* Co2Fe5 (R-3m): OFR2 density 8.44 g/cm³, states at Fermi level 0.39 per eV per atom
* Cu6TaNbTe8 (P-4m2): r²SCAN+rVV10 density 6.77 g/cm³, energy above competing phases 0 meV/atom, cohesive energy 4.06 eV/atom
* AlCo2Sn2 (P-3m1): r²SCAN volume 16 Å³ per atom
* AsIr3Se7 (R3): r²SCAN+rVV10 shear modulus 76 GPa, Young's modulus 186 GPa
* Ca7F16Zn (Fm-3m): PBE0 volume 13 Å³ per atom
* B2GaLuO6 (R-3): r²SCAN+rVV10 density 6.12 g/cm³, energy above competing phases 5 meV/atom, cohesive energy 6.58 eV/atom
* CrN24Si17 (Pm): r²SCAN volume 11 Å³ per atom
* BTa4Zn (P4/mcc): r²SCAN, Reuss's bound at 300 K Reuss bulk modulus at 300 K by r2SCAN 209.3 GPa